r2SCAN+rVV10 run on cubic CaS(100)/cubic CsPbCl3(100) finished: work of separation = 0.671 J/m², shortest distance across = 2.83 Å, interface dipole = -0.267 eV
r2SCAN+rVV10 run on hexagonal Ge3Hf3Ta2 (space group P6_3/mcm, No. 193) finished: formation energy = -0.7 eV per atom
r2SCAN+rVV10 run on cubic Ir(110)/fcc Cu(111), lattice match 4 finished: work of separation = 4.21 J/m², shortest distance across = 2.44 Å, contact potential = 0.153 eV
r2SCAN+rVV10 run on body-centered cubic Nb(110)/tetragonal BaTiO3(110) finished: shortest distance across = 2.09 Å, interface dipole = 1.07 eV